formula  space group  method  calculated band gap [eV]
Zr₂ScLiO₆  R3  GW (G0W0 from PBEsol)  6.34